compound; space group; functional; remark; alloy formation enthalpy from the C2/m parent compounds MgAg2Al2 and MgPd2Al2 [meV per atom]
MgAgPdAl2; P-1; AM05; doubtful: it includes the strain energy of another functional's geometry; -17.31